crystal & symmetry & case & method & remark & result \\
\hline
caesium hexafluorohafnate (Cs2HfF6) & P-3m1 & self-localized electron & DFT (r2SCAN) & - & trapping energy 1.31 eV; level below conduction band 3.05 eV; distortion energy 1.74 eV; hopping barrier 0.32 eV \\
C15H10CdO6 & P2/c & self-localized electron & r2SCAN+rVV10 & no self-trapped carrier was found & trapping energy 0.00 eV \\
beta-HfMo2O8 & C2/c & self-trapped hole & DFT (r2SCAN) & - & trapping energy 0.54 eV; level above valence band 1.73 eV; distortion energy 1.19 eV; hopping barrier 0.22 eV \\
K-phase YSiO2N & C2/c & self-localized hole & DFT (r2SCAN) & By its imaginary polar vibration the perfect crystal would distort at 0 K, and these numbers are for the undistorted form & trapping energy 0.83 eV; level above valence band 2.19 eV; distortion energy 1.36 eV; hopping barrier 0.47 eV \\
IGZO (ZnInGaO4) & R3m & self-localized hole & DFT (r2SCAN) & - & trapping energy 0.25 eV; level above valence band 0.98 eV; distortion energy 0.73 eV \\
beta-silver vanadium trioxide & Cm & self-localized electron & DFT (r2SCAN) & - & trapping energy 0.12 eV; level below conduction band 0.42 eV; distortion energy 0.30 eV \\
Cs3B6H12Se4Br & P63mc & self-localized hole & DFT (r2SCAN) & - & trapping energy 0.59 eV; level above valence band 1.39 eV; distortion energy 0.80 eV \\
cadmium diarsenide (CdAs2) & I4122 & self-localized hole & r2SCAN+rVV10 & no self-trapped carrier was found & trapping energy 0.00 eV \\
La2GaN3 & C2/c & self-localized electron & DFT (r2SCAN) & no self-trapped carrier was found & trapping energy 0.00 eV \\
Ag7PS6 & P213 & self-trapped hole & DFT (r2SCAN) & no self-trapped carrier was found & trapping energy 0.00 eV \\
As2Se3 & P-1 & self-trapped hole & r2SCAN+rVV10 & no self-trapped carrier was found & trapping energy 0.00 eV \\
Ag6Mo10O33 & P-1 & self-localized electron & DFT (r2SCAN) & - & trapping energy 0.36 eV; level below conduction band 0.97 eV; distortion energy 0.61 eV; hopping barrier 0.13 eV \\
cesium tetrafluoroantimonate (CsSbF4) & Pbam & self-localized electron & DFT (r2SCAN) & - & trapping energy 1.92 eV; level below conduction band 4.97 eV; distortion energy 3.05 eV \\
Ag2MgSiSe3S & Cm & self-localized hole & DFT (r2SCAN) & no self-trapped carrier was found & trapping energy 0.00 eV \\
rutile GeO2 & P42/mnm & self-trapped hole & DFT (r2SCAN) & - & trapping energy 0.02 eV; level above valence band 0.82 eV; distortion energy 0.80 eV \\
ordered MgSe0.75S0.25 & Pmn21 & self-localized electron & r2SCAN+rVV10 & no self-trapped carrier was found & trapping energy 0.00 eV \\